DFT results

Within DFT-r2SCAN, W migration by the vacancy mechanism in Ni2Si [Pnma] (on Ni's site, paired with a vacancy of Ni, axes b < a < c) (remark: not checked against measurements; activation energies built on it missed their lab check) is found to have an activation energy for migration in the [010] direction of 1.85 eV, an Em (3D), upper bound of 2.51 eV and a highest saddle-point energy for solute jumps, relative to the most stable solute–vacancy pair of 1.75 eV. An ordered monolayer of the amine C12H27N (R-NH2 → RNH2*, R = dodecyl) on adsorbate-free MgO(100) (1-molecule cell, 3.79 molecules/nm²) was studied in rev-vdW-DF2 (remark: not checked against measurements), where its SAM formation energy per molecule vs the unfunctionalized surface and gas-phase precursor (negative if exothermic) equals -1.56 eV and its areal reaction energy ΔE/A (uncoated surface and gas as reference, ΔE < 0 favorable) equals -5.9 eV/nm². Within HSE06 on r2SCAN geometries, an O atom (bonded to 1 In and 2 Zn; 3.46 Å from the defect) at interstitial H (charge -1; as a hydroxyl; nearest metals Zn at 2.6 Å, Zn at 2.7 Å, Ga at 2.7 Å, In at 2.8 Å and Ga at 2.9 Å) in amorphous In-Ga-Zn oxide (In:Ga:Zn = 1:3:2) (remark: such values missed their lab check; a learned potential made the glass; metals trap two of the electrons, and in HSE06 such forms are almost never as stable as charge +1) is found to have a ¹⁷O quadrupole coupling C_Q (eQV_zz/h) of 5.20 MHz. Within DFT-HSE06, a Hf atom (bonded to 6 O at 1.97 to 2.53 Å; 1.9 Å from the defect's centre; 1.1 Å into the amorphous HfO2 from the SiO2/HfO2 interface nearest the channel's upper face) at an O vacancy (charge 0; 0.9 Å into the amorphous HfO2 from the SiO2/HfO2 interface nearest the channel's upper face) in a stack of HfO2/SiO2 gate stack on Si(110) (remark: one small model of the interface) is found to have a q_IAO(Hf) in the ground state of 1.24 e. the gas-phase protolysis GeH2(OH)2 + H2O → GeH(OH)3 + H2 was studied in ωB97X-D3(BJ), where its r(Ge–H) of the reacting bond in the first reactant equals 1.53 angstrom, its Ge-H Mayer BO (reacting bond, reactant 1) equals 0.94, its net charge on the Ge atom in reactant 1 by Hirshfeld partitioning equals 0.48 e, its separation between the H and O atoms of the second reactant's reacting bond equals 0.96 angstrom and its MBO of the reacting H–O bond in reactant 2 equals 1.00. Ca on Zr's site next to Ta on Zr's site in monoclinic ZrO2 [P21/c] (charge 0, spin 1/2, about C1 symmetry, nucleus: Zr with 7 O at 2.04 to 2.27 Å, 2.13 Å from the atom with the most spin) was studied in DFT-HSE06 (remark: this charge is never the stable one; the isotropic part lacks core polarization), where its Zr-91 spin-dipolar hyperfine constant A_dip (A∥ = A_iso + 2A_dip) equals 0.59 MHz. The band of the S-H stretch of SH bonded to Ge (mixed with the S-H stretch of weakly hydrogen-bonded SH bonded to Ge; 2 modes per cell) at the reacting site before the step S-H* + Hf(NMe2)4 → S-Hf(NMe2)3* + HNMe2 on Ge(100)-2×1 saturated with one SH and one H per dimer (SH groups aligned on one side of the row) (simulation cell of 1.3 nm²) was studied in r2SCAN+rVV10, where its harmonic freq. (intensity-weighted avg.) equals 2628 cm^-1 and its harmonic frequency with H replaced by D equals 1887 cm^-1. gallium interfacial diffusion at the coincidence-lattice interface of Ru(0001) against Ti-terminated TiN(111) (16:13 lattice match, 13.9° rotation, strains of 0.3% and 0.3% in TiN) was studied in DFT-r2SCAN (remark: this method missed its lab check; an idealized interface), where its activation enthalpy of diffusion in the [2-1-10] direction, including any defect formation enthalpy equals 3.59 eV, its activation enthalpy of diffusion in the [01-10] direction, including any defect formation enthalpy equals 3.59 eV, its minimum activation energy over directions, referenced to bulk diffusion equals -1.07 eV and its segregation-corrected activation energy difference, Qgb + E_seg − Q_bulk (easiest direction) equals -1.60 eV.